Calculated properties

Ta4NbW [Amm2]
functional: revTPSS
remark: doubtful: it includes the strain energy of another functional's geometry
enthalpy of mixing ΔH_mix from the Cmmm end members Nb5W and Ta5W: -4.217 meV/atom

TiMo3Si2C6 [P3m1]
functional: PBEsol
electronic DOS in a window of about ±0.4 eV centered on the Fermi energy: 0.428 states/eV per atom